TM predicts that tetragonal BeMgGe2P4 (space group I-4, tetragonal) has a ΔEf of -0.2 eV per atom.
r2SCAN predicts that monoclinic AgRbK2Cl4 (space group P2/m, monoclinic) has a ΔEf of -1.8 eV per atom.
PBEsol predicts that TaNbZr2Ti4As4 (space group Amm2) has a ΔEf of -0.8 eV per atom.
vdW-DF-cx gives monoclinic NaTe3 (space group C2/m, monoclinic) (remark: doubtful: it includes the strain energy of another functional's geometry) a ΔEf of -0.3 eV per atom. When NaTe3 (P-3c1) is measured, the formation enthalpy is -210.6 kJ/mol.
PBEsol gives HfMgTi2P2 (space group I4mm) a ΔEf of -0.9 eV per atom.
SCAN predicts that tetragonal Rb2TeO2F4 (space group I4/m, tetragonal) has a ΔEf of -2.3 eV per atom.
SevenNet-l3i5 (machine-learned potential) gives hexagonal SmZn5 (space group P6/mmm, hexagonal) a ΔEf of -0.3 eV per atom.
PBEsol predicts that rhombohedral Zr5C4O (space group R-3m, rhombohedral) has a ΔEf of -1.3 eV per atom.
SevenNet-l3i5 (machine-learned potential) gives orthorhombic Mn5Pt (space group Pmmm, orthorhombic) a ΔEf of -0.1 eV per atom.
PBEsol gives hexagonal ScTiPd (space group P-62m, hexagonal) a ΔEf of -0.5 eV per atom.
PET-OMAD-S (machine-learned potential) gives rhombohedral Pt2SiGe2 (space group R3m, rhombohedral) a ΔEf of 0.1 eV per atom.
MACE-MPA-0 (machine-learned potential) predicts that Sn3Pb2Si3 (space group P3m1) has a ΔEf of 0.3 eV per atom.
N12 gives monoclinic InGaTa2O8 (space group Cm, monoclinic) (remark: doubtful: it includes the strain energy of another functional's geometry) a ΔEf of -2.4 eV per atom.
PBEsol predicts that orthorhombic Li2MgF4 (space group Cmmm, orthorhombic) has a ΔEf of -3.1 eV per atom.
r²SCAN+D3(BJ) predicts that trigonal Ti3PtS8 (space group P-3m1, trigonal) has a ΔEf of -1.3 eV per atom.
PET-OMat-S (machine-learned potential) gives monoclinic Ir2Pt2Cu3 (space group C2/m, monoclinic) a ΔEf of 0.0 eV per atom.
HSE06 predicts that orthorhombic Hf2ZrPd4Ge2Si2 (space group Immm, orthorhombic) has a ΔEf of -1.0 eV per atom.
PET-OMAD-S (machine-learned potential) gives orthorhombic Sc4CSeS2 (space group Cccm, orthorhombic) a ΔEf of -1.6 eV per atom.
PBEsol gives BaFePtO6 (space group P-31c) (spins ferromagnetic) a ΔEf of -1.4 eV per atom.
revTPSS gives tetragonal La2TiN2Se2 (space group I4/mmm, tetragonal) (remark: doubtful: it includes the strain energy of another functional's geometry) a ΔEf of -1.9 eV per atom.
r2SCAN predicts that rhombohedral Ir3Te2 (space group R32, rhombohedral) has a ΔEf of 0.2 eV per atom.
PBEsol predicts that CrAu6In (space group P4/mmm) (spins ferromagnetic) has a ΔEf of 0.0 eV per atom.
PBEsol gives tetragonal PSO (space group I4/mmm, tetragonal) a ΔEf of -0.3 eV per atom.
HSE06 gives Ti2Ta5 (space group R-3m) (remark: doubtful: it includes the strain energy of another functional's geometry) a ΔEf of 0.1 eV per atom.
PET-OMat-S (machine-learned potential) gives orthorhombic PbHg3Te4 (space group Amm2, orthorhombic) a ΔEf of -0.2 eV per atom.
SevenNet-l3i5 (machine-learned potential) predicts that CdAlF5 (space group Immm) has a ΔEf of -3.0 eV per atom.
BEEF-vdW gives Ag4Au5Cu (space group P2/m) (remark: doubtful: it includes the strain energy of another functional's geometry) a ΔEf of 0.0 eV per atom.
r²SCAN+SOC predicts that hexagonal ZrPo (space group P63/mmc, hexagonal) has a ΔEf of -0.2 eV per atom.
PET-MAD-S 1.6 (machine-learned potential) predicts that Cu3Mo13 (space group Amm2) has a ΔEf of 0.2 eV per atom.
r2SCAN predicts that tetragonal ZnHgSi2P4 (space group I-4, tetragonal) (remark: doubtful: it includes the strain energy of another functional's geometry) has a ΔEf of -0.2 eV per atom.
LDA gives tetragonal CO2 (space group P42/mnm, tetragonal) a ΔEf of -0.3 eV per atom.
PBEsol predicts that monoclinic In7P2As3Sb2 (space group Cm, monoclinic) has a ΔEf of -0.1 eV per atom.